Calculated properties

[revPBE] Ag2CuSn (Pmn21), +6.75% shear strain between [001] and [100]: mean density of states in a window of roughly ±0.2 eV centred on E_F = 0.262 states/eV per atom
[MS2] AgInBi2 (Immm): mean density of states in a window of roughly ±0.2 eV centred on E_F = 0.486 states/eV per atom, average Fermi velocity = 8.757 10⁵ m/s
[r²SCAN] CoAg (P-6m2): mean density of states in a window of roughly ±0.2 eV centred on E_F = 0.509 states/eV per atom, average Fermi velocity = 5.442 10⁵ m/s, spin polarization near E_F = -50.99 %, largest single-site spin moment (m_max) = 2.091 μB
[r²SCAN] AlWMo2 (P2/m), -1.6% isotropic strain within the (100) plane: mean density of states in a window of roughly ±0.2 eV centred on E_F = 0.646 states/eV per atom, average Fermi velocity = 4.342 10⁵ m/s, strain energy per atom = 11.64 meV/atom, mean biaxial stress (tension positive) = -7.381 GPa
[rSCAN] TaNbWC3 (P3m1) (remark: doubtful: the k-mesh, or the interpolation on it, may be too coarse): mean density of states in a window of roughly ±0.2 eV centred on E_F = 0.393 states/eV per atom
[r²SCAN+D3(BJ)] PbGeCS (P3m1), -0.5% isotropic strain within the (0001) plane (remark: doubtful): mean density of states in a window of roughly ±0.2 eV centred on E_F = 0.065 states/eV per atom
[GGA-PBE] hcp Lu: mean density of states in a window of roughly ±0.2 eV centred on E_F = 1.716 states/eV per atom, average Fermi velocity = 2.928 10⁵ m/s
[LDA] Pb3C2Ge (P3m1): mean density of states in a window of roughly ±0.2 eV centred on E_F = 0.236 states/eV per atom
[WC] SnGe3 (P-4m2) (remark: doubtful): mean density of states in a window of roughly ±0.2 eV centred on E_F = 0.051 states/eV per atom
[r²SCAN+D4] CsCl-type LiAg, uniaxially strained by +2% along [110], zero transverse strain: mean density of states in a window of roughly ±0.2 eV centred on E_F = 0.275 states/eV per atom, strain energy per atom = 1.502 meV/atom, σ_uniaxial (tensile > 0) = 1.569 GPa
[PBEsol+U] MoO2Se (P4/mmm): mean density of states in a window of roughly ±0.2 eV centred on E_F = 0.137 states/eV per atom
[LAK] NiRu (P4/mmm): mean density of states in a window of roughly ±0.2 eV centred on E_F = 1.182 states/eV per atom, average Fermi velocity = 4.210 10⁵ m/s